DFT results

Crystal & Symmetry & Theory & Remark & top zone-centre optical mode [cm-1] \\
\hline
ordered Cd0.25Hg0.75S0.625Se0.375 & No. 156 & Stillinger-Weber (force field) & without LO-TO splitting & 358 \\